Computed values

HSE12 run on Sc2FeSi2 (C2/m), Pb_Si (3-fold site), 1 in 12 finished: density of states within about 0.4 eV of the Fermi energy = 0.299 states/eV per atom
r²SCAN+SOC run on Ta2MoSi2C5 (P3m1), B_Si (site 1 of 2), 1 in 8 finished: density of states within about 0.4 eV of the Fermi energy = 0.405 states/eV per atom
rev-vdW-DF2 run on Sc4AsPSb2 (P4/mmm) finished: density of states within about 0.4 eV of the Fermi energy = 0.169 states/eV per atom
r²SCAN-L run on Nb2WMoSe8 (P1), V_Nb^× (site 1 of 2), 24-atom cell (remark: doubtful: the cells may differ in a second way, such as a distortion that only some of them made, so their differences needn't come from the stated change) finished: density of states within about 0.4 eV of the Fermi energy = 0.433 states/eV per atom
DFT-HSE06 run on TaCo3 (P63/mmc), Rh_Co, 1 in 18 finished: density of states within about 0.4 eV of the Fermi energy = 0.524 states/eV per atom
DFT-r2SCAN run on PtSeTe (P-3m1), Te_Se^× (site 1 of 2), 36-atom cell finished: density of states within about 0.4 eV of the Fermi energy = 0.334 states/eV per atom
HISS run on Y6As2PTe3 (P-1) finished: density of states within about 0.4 eV of the Fermi energy = 0.293 states/eV per atom
DFT-HSE06 run on In7As2Sb5 (C2/m), V_In^× (site 1 of 4), 42-atom cell finished: density of states within about 0.4 eV of the Fermi energy = 0.333 states/eV per atom